Simulation summary

Compound, Symmetry, System, Method, Remark, Electron affinity (EA) [eV], experiment
alpha-SnS, Pnma, "(010) surface, 8.1 Å film", r²SCAN, -, 4.00, "SnS (Pnma): electron affinity = 3.65 eV (single crystal, 300 K, XPS and IPES)"
SnGeSi, P3m1, "(11-20) face, 4.2 Å film, hydrogen-capped", r²SCAN+rVV10, -, 2.93, -
Mo2SSe2Te, P2_1/m, "atomically thin sheet, 2 layers", PBE+D3(BJ), -, 4.01, -
Al2SeS, Pmn2_1, "(100) face, 3.7 Å film", HSE06@PBE, -, 3.09, -
In5P4As, R3m, "(11-20) face, 8.5 Å film", GGA-PBE, -, 4.05, -
LaSO, Cmce, "(110) face, 10.7 Å film", PBEsol+D3(BJ), -, 1.88, -
ZrMoTeO8, P3m1, "atomically thin sheet, 2 layers", HSE06@PBE, doubtful, 5.27, -
In4GaP2As3, R3m, "(11-20) face, 6.3 Å film", PBE+D3, -, 4.57, -
sodium hexafluoroarsenate, -, "film, in (001) orientation,, about 8 Å thick (on the ordered crystal's own axes)", HSE, -, 3.99, -
SnSb2Te4, R-3m, "atomically thin sheet, 2 layers", rev-vdW-DF2, -, 4.51, -
Zn5S2Se2Te, Imm2, "(100) surface, 6.0 Å film", GGA-PBE, -, 3.24, -
SnGeSe4, P2/m, "sheet, 2 layers", DFT-LDA, -, 5.73, -